Computed values

alphaII-VO(PO4) by r2SCAN+rVV10 => total magnetic moment per atom 0.0 Bohr magnetons per atom
Ti2Se5 [P21/m] by r2SCAN+rVV10 => mass density 5.27 g/cc, energy above the convex hull of competing phases 7 meV/atom, cohesive energy (E_coh) 4.45 eV/atom
InSnSiN3 [Cc, No. 9] by r2SCAN+rVV10 => V/N 13 A^3/atom
Mn3FeV2F12 (manganese iron vanadium fluoride) [P2, No. 3], transition: Curie by r2SCAN+U fit to orders, Monte Carlo => TC (energy-mapping method) 35 K
InRhVO6 (indium rhodium vanadium oxide) [Pmmn, No. 59] by r2SCAN => total magnetic moment per atom 0.0 Bohr magnetons per atom
rock-salt RbBr by r2SCAN => formation enthalpy -2.0 eV/atom; vs experiment: formation enthalpy -389 kJ/mol (298 K)
BaSc2Se4 (barium scandium selenide) [P2/m, No. 10] by r2SCAN => total magnetic moment per atom 0.0 Bohr magnetons per atom
CsCuGeS4 (101) surface [P4_2/mnm, No. 136] by r2SCAN (remark: perhaps lowered by a distortion) => surface energy per unit area 0.2 J m-2